W₃NbS₂Se₆ [Imm2, No. 44], W-site Al (Al(W)) (next to 6 Se), 1 in 6; rVV10; density of states within about 0.4 eV of the Fermi energy: 0.562 states/eV per atom
GaPd₁₄Cr [P4/mmm, No. 123], neutral antisite Cr on the Pd sublattice (Cr(Pd)) (site 2 of 5), 32-atom cell; r2SCAN+rVV10; density of states within about 0.4 eV of the Fermi energy: 1.125 states/eV per atom; near-EF spin polarization: 24.78 %; maximum spin magnetic moment on a single atom: 3.452 μ_B